Formula  Space group  System  Functional  Result
Nb₃Ag₂  I4/mmm, no. 139  -  PBEsol  density of states N(E) averaged over approximately E_F ± 0.2 eV 0.650 states/eV per atom; G_Hill 63.38 GPa; Young's modulus (Voigt–Reuss–Hill average) 168.4 GPa; elastic constant C11 234.8 GPa; elastic constant C12 141.8 GPa; elastic constant C13 121.2 GPa
LaMnFeSi2  I-4m2  (100) surface, 4.0 Å film  HSEsol  density of states N(E) averaged over approximately E_F ± 0.2 eV 0.348 states/eV per atom; spin polarisation in the vicinity of the Fermi level 3.62 %; highest spin magnetic moment among all atomic sites 4.097 Bohr magnetons
MgSnP  -  film, in (101̄1) orientation,, about 8 Å thick (on the ordered crystal's own axes)  HSEsol  density of states N(E) averaged over approximately E_F ± 0.2 eV 0.354 states/eV per atom
(001) Ni₅Ga₆ surface  Immm, no. 71  17.8 Å film  HSE06  density of states N(E) averaged over approximately E_F ± 0.2 eV 0.306 states/eV per atom